Simulation summary

MgSn2Br6 [P-31m], (10-10) surface, 12.3 Å film by DFT-PBEsol → specific surface energy 0.17 J m-2
orthorhombic ZrTiNbN3(010) [Imm2], film thickness 8.8 Å by DFT-PBE (remark: doubtful: it includes the strain energy of another functional's geometry) → specific surface energy 1.15 J m-2
rhombohedral PtCoO2(11-20) [R-3m], film thickness 5.6 Å by r2SCAN+rVV10 (remark: doubtful: it includes the strain energy of another functional's geometry) → specific surface energy 2.30 J m-2
hexagonal CaGa2GeTe(11-20) [P63mc], film thickness 6.4 Å by PET-MAD-S 1.6 (machine-learned potential) → specific surface energy 0.70 J m-2
rock-salt LaTe [Fm-3m], (110) surface, 13.6 Å film by SevenNet-l3i5 (machine-learned potential) → specific surface energy 0.55 J m-2
OsRuAl4 [C2/m], (100) surface, 4.2 Å film by DFT-PBE → specific surface energy 1.84 J m-2
orthorhombic HfTiCSi(100) [Pmn21], film thickness 4.6 Å by DFT-r2SCAN (remark: doubtful: it includes the strain energy of another functional's geometry) → specific surface energy 2.15 J m-2
orthorhombic PbSnS2(010) [Amm2], film thickness 4.1 Å by PET-OMat-S (machine-learned potential) → specific surface energy 0.15 J m-2
monoclinic KMnS2(001) [C2/c], film thickness 4.9 Å by DFT-PBE → specific surface energy 0.27 J m-2
rhombohedral SrTiNi2Sb2(11-20) [R3m], film thickness 4.3 Å by MACE-MPA-0 (machine-learned potential) → specific surface energy 0.99 J m-2
matlockite PbFCl(100), film thickness 8.1 Å by RPBE → specific surface energy 0.20 J m-2
trigonal Si3CGe2(11-20) [P3m1], film thickness 7.3 Å by DFT-PBE (remark: doubtful: it includes the strain energy of another functional's geometry) → specific surface energy 0.51 J m-2